Calculated properties

r²SCAN with a full core hole predicts that an O atom (neighbours Ga at 1.83 Å (which has 5 O), In at 2.11 Å (5 O), In at 2.20 Å (6 O)) in melt-quenched amorphous InGaZnO4 (quench rate 3 K/ps) (quenched, defect-free, sample ID 1, 1 eV broadening applied, energy calibrant: measured ZnO peak) (remark: such values missed their lab check; a learned potential made the glass) has an O K-edge XANES onset energy at σ = 0.25 Mb of 531.81 eV, an E_centroid (O K-edge XAS, 528–548 eV) of 538.18 eV, an O K-edge XANES peak energy (peak 1 of 2) of 533.5 eV and an O K-edge absorption peak energy (2nd of 2 peaks) of 537.5 eV.